Calculated properties

4H-SiC (P63mc) with In on 2.08% of the C sites (1.0×10²¹ cm⁻³), periodic array of neutral dopants, site beside 4 Si (hexagonal), at the undoped r2SCAN lattice, site symmetry 3m, no spin-orbit coupling / r²SCAN (remark: not checked against measurements; another form is close in energy, and other methods may prefer it) / computed mean energy of the second-lowest minority-spin In p level in the gap (above the valence band edge): 1.71 eV / computed bottom of the second-lowest minority-spin In p level in the gap (above the valence band edge): 1.60 eV / computed top of the second-lowest minority-spin In p level in the gap (above the valence band edge): 1.79 eV / filling of the second-lowest minority-spin In p level in the gap: 50 % / share on In of the second-lowest minority-spin In p level in the gap: 32 %